DFT results

Formula, Functional, Height of Ta relative to the top atomic plane of the clean surface [Å], off-center displacement of Ta [Å], d_min(Ta–Si) [Å], d_min(Ta–Mo) [Å], QTAIM charge of Ta [e], Δr_max (host atoms) [Å]
Ta in place of one Si atom 2.5 Å below the Si-terminated tetragonal MoSi2(112) surface, rev-vdW-DF2, -2.38, 0.13, 2.64, 2.65, 0.87, 0.67